According to LDA on r²SCAN+rVV10 geometries, a free-standing (110) film of 4 cation layers cut from α-PbO2-type (Pbcn) TiO2 (indexed on a 4.5 × 5.5 × 4.9 Å cell, bare) (remark: not checked against measurements; these methods wrongly put other TiO2 phases below rutile) has an energy relative to the bulk rutile (P42/mnm) phase of 294.5 meV per cation and an energy of the crystal that it was cut from relative to the bulk rutile (P42/mnm) phase of -28.2 meV per cation.